Simulation summary

dielectric-dependent PBE0 run on InGaAs2–a-Ba0.6Al0.4O1.2 interface (remark: a learned potential made the glass; this method failed its lab check) finished: theoretical band gap of the dielectric = 5.358 eV
DFT-HSE06 run on GaAs on Ge(110) with P incorporated on Ge sites at the interface, 1.46·10¹⁴ at./cm² finished: total energy with the impurity replacing Ge in the interior of Ge minus that with it at the main interface site = 0.13 eV, relative energy (Ge site in the 2nd Ge atomic layer vs. main interface site) = 0.14 eV, relative energy when substituting for Ge in the first Ge atomic layer (main interface site = 0) = 0.00 eV